Computed values

compound & space group & case & theory & static dielectric constant \\
\hline
Sc2Ba3O6 & I4/mmm & - & DFT (PBEsol) & 20 \\
Ca3PBr3 & Pm-3m & -1.5% uniaxial strain along [001] & DFT (r2SCAN) & 10 \\